First-principles data

According to r2SCAN+SOC, Li4AgCu (Amm2) has a density of states within about 0.4 eV of the Fermi level of 0.325 states/eV per atom.
At the TM level, manganese at the tin position in A15 Ta3Sn (on 1 of 8 sublattice sites) shows a density of states within about 0.4 eV of the Fermi level of 0.952 states/eV per atom.
According to r2SCAN+rVV10, lithium at the copper position in Pt2CuAl (Pmmm) (on 1 of 8 sublattice sites) has a density of states within about 0.4 eV of the Fermi level of 0.234 states/eV per atom.
At the BEEF-vdW level, zinc at the gallium position in PdNiGa (P4/nmm) (on 1 of 8 sublattice sites) shows a density of states within about 0.4 eV of the Fermi level of 0.712 states/eV per atom.
According to WC, RuZn3Cd3 (C2/m) has a density of states within about 0.4 eV of the Fermi level of 0.392 states/eV per atom.
According to DFT (PBEsol), a neutral rhodium-on-tin antisite defect (next to 5 Ca, 2 Pd, 1 Rh and 4 Sn) in Ca2RhPdSn4 (Amm2) (32 atoms per supercell) has a density of states within about 0.4 eV of the Fermi level of 0.430 states/eV per atom.
At the DFT (r2SCAN) level, a neutral vacancy on the silver sublattice (next to 7 Ag and 6 Cu) in Ag5Cu6Al (Cm) (36 atoms per supercell) shows a density of states within about 0.4 eV of the Fermi level of 0.275 states/eV per atom.
According to DFT (r2SCAN), IrPd3Ge2Si2 (Pm) has a density of states within about 0.4 eV of the Fermi level of 0.244 states/eV per atom.
At the hybrid DFT (HSE06) level, iron at the vanadium position (site 2 of 2) in NbV4B6 (Cmmm) (on 1 of 16 sublattice sites) shows a density of states within about 0.4 eV of the Fermi level of 0.258 states/eV per atom, a spin polarisation near the Fermi level of -0.64 %, a net spin moment of the cell of 3.528 μB and a largest spin moment on one atom of 3.034 μB.
According to rev-vdW-DF2, a neutral vacancy on the strontium sublattice (15-fold site) in Sr3Zn3Al (P-1) (28 atoms per supercell) has a density of states within about 0.4 eV of the Fermi level of 0.693 states/eV per atom.
At the DFT (r2SCAN) level, zinc at the nickel position (next to 6 Co and 6 Ni) in Co3Ni3Cu4 (P3m1) (11.1% Zn substitution) shows a density of states within about 0.4 eV of the Fermi level of 0.708 states/eV per atom, a spin polarisation near the Fermi level of -52.58 %, a net spin moment of the cell of 20.24 μB and a largest spin moment on one atom of 1.981 μB.
According to DFT (PBEsol), Sc10CoNi (P-1) has a density of states within about 0.4 eV of the Fermi level of 1.283 states/eV per atom and an energy of mixing from Sc5Co and Sc5Ni in the C2/m structure of -0.788 meV/atom.
According to DFT (PBEsol), VCr3Fe10 (Amm2) has a density of states within about 0.4 eV of the Fermi level of 0.929 states/eV per atom, a spin polarisation near the Fermi level of 17.24 %, a largest spin moment on one atom of 2.435 μB and an energy of mixing from Cr2Fe5 and V2Fe5 in the I4/mmm structure of -5.157 meV/atom.
At the HSEsol level, W substituting for Mo (next to 9 Ge) in TaMo3Ge7Si (Pm) (1 in 6) shows a density of states within about 0.4 eV of the Fermi level of 0.171 states/eV per atom.
According to DFT (PBEsol), a neutral hafnium-on-yttrium antisite defect (site 2 of 2) in Y2HfZrN4 (P2/m) (32 atoms per supercell) has a density of states within about 0.4 eV of the Fermi level of 0.246 states/eV per atom.
According to BLYP, a neutral C interstitial in YMnCrSi2 (I-4m2) (25-atom cell) has a density of states within about 0.4 eV of the Fermi level of 0.707 states/eV per atom, a spin polarisation near the Fermi level of -0.03 %, a net spin moment of the cell of 4.764 μB and a largest spin moment on one atom of 2.622 μB.
According to r2SCAN+rVV10, a neutral vacancy on the fluorine sublattice in cubic potassium copper fluoride (40 atoms per supercell) has a density of states within about 0.4 eV of the Fermi level of 0.323 states/eV per atom.
According to rev-vdW-DF2, TaW3SSe7 (P3m1) has a density of states within about 0.4 eV of the Fermi level of 0.212 states/eV per atom.
At the DFT (PBEsol) level, Ca4InSb (P4/mmm) shows a density of states within about 0.4 eV of the Fermi level of 0.454 states/eV per atom.
According to MS1, Ga2Al2PSb3 (Cm) has a density of states within about 0.4 eV of the Fermi level of 0.046 states/eV per atom.
According to rVV10, AsP (P3m1) has a density of states within about 0.4 eV of the Fermi level of 0.151 states/eV per atom.
According to DFT (PBEsol), a neutral vacancy on the copper sublattice (next to 8 Al and 3 Cu) in Ni2Cu4Al9 (P-3m1) (45 atoms per supercell) has a density of states within about 0.4 eV of the Fermi level of 0.227 states/eV per atom.
At the r2SCAN-L level, tungsten at the titanium position in L12 TiPt3 (Pm-3m) (on 1 of 8 sublattice sites) (remark: doubtful) shows a density of states within about 0.4 eV of the Fermi level of 0.940 states/eV per atom.
According to r2SCAN+rVV10, CaY2Pd (P4/mmm) has a density of states within about 0.4 eV of the Fermi level of 0.956 states/eV per atom.